Computed values

According to PET-OMat-S (machine-learned potential), PdPtFe₂ in I4/mmm has an E_f of -0.16 eV/atom.